rev-vdW-DF2//r²SCAN+rVV10 predicts that the reaction Ru(acac)2(CO)2 → C12H13O6Ru* + H* (by C-H scission, with the H going to the surface's N; Ru(acac)2(CO)2 = bis(acetylacetonato)dicarbonylruthenium) on bare TiN(100) surface (in-plane cell area 1.78 nm²) (remark: r2SCAN+rVV10 missed its lab check on barriers; the adsorbed molecule has a nearly broken bond) has a transition-state energy relative to the adsorbed state of 1.43 eV.
transition-state theory on HSE06-D3(BJ)//r²SCAN+rVV10 gives the reaction O-H* + Hf(NO3)4 → O-Hf(NO3)3* + HNO3 at a full inhibitor layer of aniline (bound by aniline + OH* → C6H6N* + H2O; 4.2 per nm²), less one molecule per cell, on OH-terminated amorphous HfO₂ (6.7 OH nm⁻²) (supercell area 1.19 nm², p_gas = 10 Pa) (remark: not checked against measurements; from a constrained structure, not a true saddle; one patch of a glass that a learned potential made; with estimated vibrations) a log10(r_net / s⁻¹) per site at 150 °C, competing reactions neglected of -3.3, a log10(r_net / s⁻¹) per site at 250 °C, competing reactions neglected of -3.4 and a log10(r_net / s⁻¹) per site at 350 °C, competing reactions neglected of -3.4.
HSE06-D3(BJ)//r²SCAN+rVV10 gives H2 adsorbed on AlN(0001), with NH2 on three in four of the top Al atoms and NH3 on the rest, carrying the product of Mo(MeCp)(CO)2(NO) → Mo(MeCp)(CO)(NO)* + CO (1.00 nm² cell) (remark: not checked against measurements; the polar slab has an unscreened field) a molecular adsorption energy, E(surface + molecule) − E(surface) − E(molecule) of -0.14 eV.
r²SCAN+rVV10 gives the reaction [C6H5N]H* + SiH(NMe2)3 → [C6H5N]SiH(NMe2)2* + HNMe2 (SiH(NMe2)3 = tris(dimethylamino)silane) at a full inhibitor layer of aniline (bound by aniline → C6H6N* + ½ H2; 2.7 per nm²) on W (110), bare (in-plane cell area 1.48 nm²) a d_short(H-N) of the reacting pairs at the TS of 1.03 Å, a transition-state H-N distance of the reacting pairs, longer of the two of 1.94 Å, a d_short(Si-N) of the reacting pairs at the TS of 1.97 Å and a transition-state Si-N distance of the reacting pairs, longer of the two of 2.42 Å.
optB88-vdW//r²SCAN+rVV10 gives the reaction N-H* + HfCp(NMe2)3 → N-Hf(NMe2)3* + CpH (HfCp(NMe2)3 = (cyclopentadienyl)tris(dimethylamido)hafnium) on α-cristobalite SiO₂(101) with a surface NH₂ density of 4.9 nm⁻² (in-plane cell area 1.63 nm²) (remark: r2SCAN+rVV10 missed its lab check on barriers; a higher saddle may lie on the way; a lower path may exist; the slab has a lower form; the surface is metastable, as it has a lower form) a transition-state energy relative to the adsorbed state of 1.61 eV and an E_TS − E(separated reactants) of 0.53 eV.
transition-state theory on r²SCAN+rVV10 predicts that Mo(CO)6 adsorbed on GaN(0001) with three OH and one H₂O per four surface Ga atoms (in-plane cell area 1.05 nm²) (remark: not checked against measurements; the polar slab has an unscreened field; the slab has a lower form) has a log10 of the molecular desorption rate constant in s⁻¹ at 150 °C of 12.7.
transition-state theory on rev-vdW-DF2//r²SCAN+rVV10 predicts that tetrakis(ethylmethylamido)hafnium adsorbed on H–Si(110) (every top-layer Si singly H-terminated) (supercell area 1.25 nm², p_gas = 10 Pa) (remark: not checked against measurements; crowded by its periodic images) has a log10 θ_eq of the intact molecule at 250 °C, neglecting reactions of -8.8.
transition-state theory on HSE06-D3(BJ)//r²SCAN+rVV10 predicts that the reaction Cl* + MoF6 → F* + MoF5Cl on β-Si3N4(0001) with 6.0 Cl and 6.0 NH per nm² (1.50 nm² cell, gas at 10 Pa) (remark: r2SCAN+rVV10 missed its lab check on sticking probabilities; with estimated vibrations) has a log10(r_net / s⁻¹) per site at 150 °C, competing reactions neglected of -20.3, a log10(r_net / s⁻¹) per site at 250 °C, competing reactions neglected of -16.5, a log10(r_net / s⁻¹) per site at 350 °C, competing reactions neglected of -13.9 and a log10(r_net / s⁻¹) per site at 450 °C, competing reactions neglected of -12.0.
transition-state theory on HSE06-D3(BJ)//r²SCAN+rVV10 predicts that the reaction [C5H15NSi]* + HfCl4 → [C5H15NSi]·HfCl4 at a full inhibitor layer of (dimethylamino)trimethylsilane (bound by SiMe3(NMe2) → SiMe3(NMe2)*; 0.9 per nm²) on amorphous Al2O3 with 7.2 F per nm² (1.11 nm² cell, gas at 10 Pa) (remark: not checked against measurements; one patch of a glass that a learned potential made; the slab has a lower form; with estimated vibrations) has a log10(r_net / s⁻¹) per site at 150 °C, competing reactions neglected of -16.9, a log10(r_net / s⁻¹) per site at 250 °C, competing reactions neglected of -11.3 and a log10(r_net / s⁻¹) per site at 350 °C, competing reactions neglected of -9.2.
transition-state theory on rev-vdW-DF2//r²SCAN+rVV10 gives bis(cyclopentadienyl)cobalt adsorbed on a full inhibitor layer of acetic acid (bound by AcOH → C2H3O2* + ½ H2; 6.8 per nm²), less one molecule per cell, on Co (0001), bare (supercell area 1.47 nm², p_gas = 10 Pa) (remark: not checked against measurements; its electronic state is in doubt; the inhibitors move aside, over an unknown barrier; with estimated vibrations) a log10 θ_eq of the intact molecule at 250 °C, neglecting reactions of -6.6.
transition-state theory on rev-vdW-DF2//r²SCAN+rVV10 gives H2 adsorbed on hydroxylated monoclinic ZrO2(-111), with 4.5 bridging OH per nm², carrying the product of Ru(acac)2(CO)2 → Ru(acac)(CO)2* + acac* (in-plane cell area 1.33 nm²) (remark: not checked against measurements; the precursor's own reaction is doubtful) a log10 of the molecular desorption rate constant in s⁻¹ at 150 °C of 12.7, a log10 of the molecular desorption rate constant in s⁻¹ at 250 °C of 12.7, a log10 of the molecular desorption rate constant in s⁻¹ at 350 °C of 12.7 and a log10 of the molecular desorption rate constant in s⁻¹ at 450 °C of 12.7.
transition-state theory on optB88-vdW//r²SCAN+rVV10 gives tricarbonyl(trimethylenemethane)ruthenium adsorbed on a full inhibitor layer of aniline (bound by aniline → C6H6N* + ½ H2; 3.9 per nm²), less one molecule per cell, on Mo(110), with half a layer of O in threefold hollows (2×1) (1.82 nm² cell, gas at 10 Pa) (remark: not checked against measurements; with estimated vibrations) a log10 θ_eq of the intact molecule at 250 °C, neglecting reactions of -7.3.
r²SCAN+rVV10 predicts that bis(ethylcyclopentadienyl)ruthenium adsorbed on a full inhibitor layer of acetylacetone (enol) (bound by Hacac + OH* → C5H7O2* + H2O; 2.5 per nm²), less one molecule per cell, on disordered RuO2 layer on Ru(0001), with 3.8 OH per nm² (a model of ruthenium's native oxide) (1.57 nm² cell) (remark: one patch of a glass that a learned potential made) has a shortest H–Ru distance between the molecule and the surface (H in the molecule, Ru in the surface) of 2.94 Å, a Ru height of the precursor above the pristine layer's top heavy atom of -0.6 Å and a net Bader charge of the adsorbed molecule of 0.04 e.
transition-state theory on optB88-vdW//r²SCAN+rVV10 predicts that the reaction C2F3O2* + H2O → CF3COOH + OH* at a full inhibitor layer of CF3COOH (bound by CF3COOH → C2O2F3* + ½ H2; 6.3 per nm²) on Ru (0001), bare (supercell area 1.57 nm², p_gas = 10 Pa) (remark: r2SCAN+rVV10 missed its lab check on layers' densities and losses) has an Arrhenius activation energy referenced to the adsorbed state at 250 °C of 1.11 eV, a log10 of the forward rate constant from the adsorbed state (s⁻¹) at 250 °C of 2.3, a log10 of the reverse rate constant in s⁻¹ at 250 °C of 11.5 and a log10 γ (γ = reaction probability per collision) at 250 °C of -5.5.
optB88-vdW//r²SCAN+rVV10 gives the reaction Ru(EtCp)2 → Ru(EtCp)* + EtCp* (Ru(EtCp)2 = bis(ethylcyclopentadienyl)ruthenium) at a full inhibitor layer of octylphosphonic acid (bound by OctPO3H2 → PC8H18O3* + ½ H2; 5.4 per nm²), less one molecule per cell, on Cu (111), bare (in-plane cell area 1.48 nm²) (remark: not checked against measurements; a surface atom is drawn up, over an unknown barrier; an inhibitor lifts off the surface, over an unknown barrier; from a constrained structure, not a true saddle; includes a rearrangement of the surface; the inhibitors move aside, over an unknown barrier; the reference layer relaxed to a lower form) an E_TS − E(separated reactants) of 3.74 eV and a transition-state energy relative to the adsorbed state of 4.39 eV.
r²SCAN+rVV10 gives H2 adsorbed on a full inhibitor layer of butylphosphonic acid (bound by BuPO3H2 + OH* → PC4H10O3* + H2O; 3.4 per nm²) on OH-terminated a-MoO₃ (4.1 OH/nm²) as a model for molybdenum native oxide (in-plane cell area 1.46 nm²) (remark: this method missed its lab check on layers' densities and losses; one patch of a glass that a learned potential made; the reference surface relaxed to a lower form) a molecular adsorption energy, E(surface + molecule) − E(surface) − E(molecule) of -0.07 eV.